Calculations on MgCoGe(100) surface (P4/nmm) (13.4 Å slab) with HISS (remark: doubtful: it includes the strain energy of another functional's geometry) yield an E_surf of 1.73 J/m2.
With r2SCAN+SOC, we obtain for the (010) surface of Cu2SnS3 (Fdd2) (11.4 Å film) (remark: doubtful: it includes the strain energy of another functional's geometry) an E_surf of 0.50 J/m2.
Calculations on the (001) surface of SrPb2F6 (Immm) (6.2 Å film) with SevenNet-l3i5+D3(BJ) (machine-learned potential) yield an E_surf of 0.48 J/m2.
With DFT (PBEsol), we obtain for Ca4N2ClI(11-20) surface (R-3m) (3.7 Å slab) an E_surf of 0.56 J/m2.
Calculations on NbAlC(110) surface (P4/nmm) (11.1 Å slab) with hybrid DFT (HSE06) (remark: doubtful: it includes the strain energy of another functional's geometry) yield an E_surf of 1.27 J/m2.
With DFT (PBEsol), we obtain for the (11-20) surface of CsBrF6 (R-3m) (14.4 Å film) an E_surf of 0.08 J/m2.
Calculations on Ag4Cu(110) surface (I4/m) (13.4 Å slab) with HSE12 (remark: doubtful: it includes the strain energy of another functional's geometry) yield an E_surf of 0.98 J/m2.
Calculations on the (100) surface of La2AlSi (P21/m) (11.7 Å film) with DFT (LDA) (remark: doubtful: it includes the strain energy of another functional's geometry) yield an E_surf of 1.19 J/m2.
With DFT (PBEsol), we obtain for TaZn8(100) surface (I4/mmm) (12.3 Å slab) an E_surf of 1.00 J/m2.
With DFT (r2SCAN), we obtain for Mg3Y2Sc(110) surface (P4/mmm) (7.8 Å slab) an E_surf of 1.07 J/m2.
With DFT (PBEsol), we obtain for alpha-Ti2O3(11-20) surface (5.0 Å slab) an E_surf of 1.41 J/m2.
With DFT (r2SCAN), we obtain for Ca2PbSnO6(010) surface (P2_1/c) (5.8 Å slab) an E_surf of 1.17 J/m2.
Calculations on the (11-20) surface of CaMg2PBi (P3m1) (8.9 Å film) with AM05 (remark: doubtful: it includes the strain energy of another functional's geometry) yield an E_surf of 0.65 J/m2.
Calculations on CsVO3(010) surface (Pbcm) (18.2 Å slab) with DFT (r2SCAN) yield an E_surf of 0.18 J/m2.
With rev-vdW-DF2, we obtain for Co3Ni(111) surface (Pm-3m) (10.0 Å slab) (remark: doubtful: it includes the strain energy of another functional's geometry) an E_surf of 2.46 J/m2.
With DFT (PBEsol), we obtain for WMo2Al8(100) surface (C2/m) (4.5 Å slab) an E_surf of 2.23 J/m2.